With r2SCAN+U, we obtain for double perovskite Ba2CoMoO6 an energy of formation of -2.50 eV per atom. With r2SCAN meta-GGA, we obtain for Sr3IrN3 in P63/m, #176 an energy of formation of -0.66 eV per atom. With r2SCAN+U+rVV10, we obtain for FeHBr4 in Cc, #9 an energy of formation of -0.45 eV per atom. Calculations on TaFeRhAl in F-43m, #216 with r2SCAN meta-GGA yield an energy of formation of -0.56 eV per atom. Calculations on Fr2RbYbF6 in Fm-3m, #225 with r2SCAN meta-GGA yield an energy of formation of -3.43 eV per atom. Calculations on Hf3Co2RhGa3 in P-62m, #189 with r2SCAN meta-GGA yield an energy of formation of -0.63 eV per atom. With r2SCAN meta-GGA, we obtain for Hf3Pd4 in R-3, #148 an energy of formation of -0.73 eV per atom. With r2SCAN+rVV10, we obtain for Sr2Au4SnSb3 in P-4m2, #115 an energy of formation of -0.58 eV per atom. With r2SCAN meta-GGA, we obtain for CaWB3 in P21/m, #11 an energy of formation of -0.41 eV per atom. Calculations on Ti4NbMn in C2/m, #12 with r2SCAN meta-GGA yield an energy of formation of 0.01 eV per atom. With r2SCAN+rVV10, we obtain for Tl5InI6 in C2/m an energy of formation of -0.66 eV per atom. Calculations on Cd2SiAs4 in Pnma with r2SCAN meta-GGA yield an energy of formation of -0.17 eV per atom. Calculations on Mg8Pt in I4/mmm, #139 with r2SCAN meta-GGA yield an energy of formation of -0.21 eV per atom. With r2SCAN meta-GGA, we obtain for CaAlSi2 in P-3m1, #164 an energy of formation of -0.36 eV per atom. With r2SCAN+rVV10, we obtain for C2H10N2OS3W in P21/c, #14 an energy of formation of -0.47 eV per atom. Calculations on MnInF3 in Ama2, #40 with r2SCAN+U yield an energy of formation of -2.40 eV per atom. With r2SCAN+U, we obtain for Mn3Cr2Sb(PO4)6 in P1 an energy of formation of -2.25 eV per atom. With r2SCAN meta-GGA, we obtain for Ca2NiC2 in C2/c, #15 an energy of formation of -0.18 eV per atom. With r2SCAN+rVV10, we obtain for SrPa2Se6 in P-31m, #162 an energy of formation of -1.67 eV per atom. Calculations on Sr3AtO7 in Cm, #8 with r2SCAN meta-GGA yield an energy of formation of -1.81 eV per atom. Calculations on Y8CoCu2 in C2/m with r2SCAN meta-GGA yield an energy of formation of -0.08 eV per atom. Calculations on BaSrAuGeSi2 in Fmmm with r2SCAN meta-GGA yield an energy of formation of -0.68 eV per atom. With r2SCAN+U+rVV10, we obtain for Rb3GaCr2Cl9 in P-3m1, #164 an energy of formation of -1.68 eV per atom. With r2SCAN meta-GGA, we obtain for LaNi3Ir2 in Cmmm, #65 an energy of formation of -0.39 eV per atom.